* aluminum nitride (AlN), substitutional technetium on the aluminum site (Tc_Al), net spin moment: 0 μB for charge 0, 1 μB for charge -1, metastable defect configuration for charge -1: r2SCAN configuration coordinate displacement ΔQ for the 0/-1 transition 1.12 amu^½ Å, maximum atomic displacement between charge states 0 and -1 0.14 angstrom